Within B2GP-PLYP-D3(BJ)//ωB97X-D3(BJ), the gas-phase dissociative electron attachment e⁻ + MgEtCl → MgEt⁻ + Cl (remark: not checked against measurements) is found to have a reaction threshold energy from thermochemistry at 0 K of 4.03 eV.

Within ωB97X-D3(BJ), the gas-phase protolysis Ru(C2H5)Cp(CO)2 + CH3OH → Ru(C2H5)(CH3O)(CO)2 + CpH is found to have a newly formed Ru–O bond distance in product 1 of 1.88 Å, a Mayer bond order of the new Ru-O bond in the first product of 0.65, a Hirshfeld stockholder charge on the first product's ruthenium atom of 0.44 e, a newly formed H–C bond distance in product 2 of 1.11 Å and a H-C Mayer BO (bond formed, product 2) of 0.92.

near-interfacial nitrogen vacancy in the Si4O5N2/Si(001) system (depth 3.7 Å in a-Si4O5N2 from interface 2, site with 3 Si bonds, Fermi level at the Si valence-band maximum, referenced to N2 molecules) was studied in DFT-r2SCAN (remark: one site in one model; not checked against measurements), where its defect formation energy in charge state 0 equals 5.11 eV and its defect formation energy in charge state -1 equals 5.77 eV.

Within binary-encounter-Bethe (BEB) theory on Hartree-Fock orbitals with an ωB97M-V threshold, gaseous ZrO (name: zirconium monoxide) (remark: not checked against measurements; its ionization threshold is unsure; Hartree-Fock's electronic state may differ from DFT's; a ground state's spin is unsure; spin-contaminated) is found to have a total electron-impact ionization cross section Q_ion(8 eV) of 0.663 Å², a total electron-impact ionization cross section Q_ion(10 eV) of 1.61 Å², a total electron-impact ionization cross section Q_ion(12 eV) of 2.36 Å², a total electron-impact ionization cross section Q_ion(15 eV) of 3.52 Å², a total electron-impact ionization cross section Q_ion(20 eV) of 5.02 Å² and a total electron-impact ionization cross section Q_ion(30 eV) of 6.49 Å².

Within PBE0-D3(BJ)//ωB97X-D3(BJ), the gas-phase protolysis CuCl + (CH3)3CNH2 → Cu((CH3)3CNH) + HCl (remark: the same calculation in ωB97M-V missed its lab check on transition metals' reaction enthalpies) is found to have a ΔH_rxn at 298 K of 135.5 kJ/mol.

The reaction Hf(NMe2)4 → C8H23HfN4* + H* (by C-H scission; Hf(NMe2)4 = tetrakis(dimethylamido)hafnium) at a full inhibitor layer of 1-hexyne (bound by BuCCH → C6H9* + ½ H2; 6.1 per nm²) on Cu (111), bare (surface cell area 1.48 nm²) was studied in r²SCAN+rVV10 (remark: not checked against measurements; a surface atom is drawn up, over an unknown barrier; from a constrained structure, not a true saddle), where its ETS relative to the separated reactants equals 3.95 eV and its Ea from the adsorbed state equals 4.42 eV.

Within r²SCAN+rVV10, monoclinic (P21/c) Hf0.5Zr0.5O2 with Gd on 12.5% of the cation sites and Nb on 12.5% of the cation sites (stress-free, one quasi-random Hf12Zr12Gd4Nb4O64 cell) (remark: not checked against measurements) is found to have a mean electronic dielectric constant of 4.91.

C in an interstitial position (C_i) in diamond cubic Si (charge -1, spin 1/2, about Cs symmetry, nucleus: Si with 1 C at 1.81 Å and 3 Si at 2.32 to 2.44 Å, 2.71 Å from the atom with the most spin) was studied in DFT-HSE06 (remark: the isotropic part lacks core polarization), where its Fermi-contact hyperfine coupling a for silicon-29 equals -45.2 MHz and its ²⁹Si anisotropic hyperfine parameter b (with A∥ = a + 2b) equals -0.83 MHz.

Within DFT-r2SCAN, W diffusing by the vacancy mechanism in RuAl [#221] (substitutional on the Al site, paired with V_Al) (remark: not checked against measurements; the vacancy wasn't relaxed in its final electronic state) is found to have an impurity–vacancy binding energy (positive if attractive) of 0.01 eV.

wurtzite GaN with B on 16.7% of the cation sites ((0001) film at 0% biaxial strain, one quasi-random Ga40B8N48 cell, uniform polarization reversal through the layered hexagonal structure) was studied in DFT-r2SCAN (remark: the same calculation in r2SCAN+rVV10 missed its lab check; real films switch at far lower fields), where its Ec (intrinsic, max. path slope, forward) equals 37.0 MV/cm and its theoretical intrinsic coercivity from the steepest slope of the polarization-reversal path, backward equals 35.5 MV/cm.

Within scalar-relativistic LDA, the Si + Rh system (two neutral atoms in free space) (state: lowest found, energy reference: free atoms) (remark: not checked against measurements) is found to have an interaction potential at an internuclear distance of 0.5 Å of 1170.9 eV, an interaction potential at an internuclear distance of 0.6 Å of 666.3 eV, an interaction potential at an internuclear distance of 0.7 Å of 402.4 eV, an interaction potential at an internuclear distance of 0.8 Å of 249.9 eV, an interaction potential at an internuclear distance of 0.9 Å of 154.8 eV and an interaction potential at an internuclear distance of 1 Å of 93.15 eV.

Within r²SCAN+rVV10, chlorinated monoclinic HfO2(-111), with 2.3 terminal Cl and 6.9 bridging Cl per nm² (remark: a thin slab's edges, which may be those of its other face) is found to have a VBM vs. vacuum of -7.85 eV and a CBM energy relative to vacuum of -4.41 eV.

Within PBEsol ΔSCF on r²SCAN+rVV10 geometries, a surface Al atom (bonded to 6 O; 0.7 Å below the adsorbate-free surface's top heavy atom) beside reacted HCOOH (split into CHO2 (on Al) and H (on O)) on bare α-Al2O3(0001) (coverage 0.73 per nm²) (remark: other products may be lower) is found to have an Al 2p3/2 core-level shift with respect to the substrate line of 0.08 eV.

The mean line of the regular Si atoms inside the amorphous SiO2 on the channel's lower face in a stack of La-doped HfO2/SiO2/Si(001) was studied in PBEsol on HSE06 geometries (remark: one small model of the interface; the frozen core made Si's shifts 12% too large in test molecules), where its RMS deviation of per-atom initial-state Si 2p shifts from their mean equals 0.31 eV.

CH3(ads) on Si-terminated WSi2(112), tetragonal phase was studied in RPBE//rev-vdW-DF2 (remark: the same calculation in rev-vdW-DF2 missed its lab check on binding energies), where its adsorption free energy in the harmonic approximation at 200 °C and 10 Pa equals -1.30 eV, its adsorption free energy in the harmonic approximation at 300 °C and 10 Pa equals -1.06 eV and its adsorption free energy in the harmonic approximation at 400 °C and 10 Pa equals -0.83 eV.

An O atom (bonded to 1 Ga and 3 Zn; 2.87 Å from the defect) at an O vacancy (charge 0; the missing O was bonded to 3 In and 1 Ga; nearest metals Ga at 1.4 Å, In at 1.9 Å, In at 2.2 Å, In at 2.6 Å and Ga at 3.4 Å) in am-InGaZnO4 was studied in LAK on r²SCAN geometries (remark: such values missed their lab check; a learned potential made the glass), where its C_Q(¹⁷O) equals -3.23 MHz.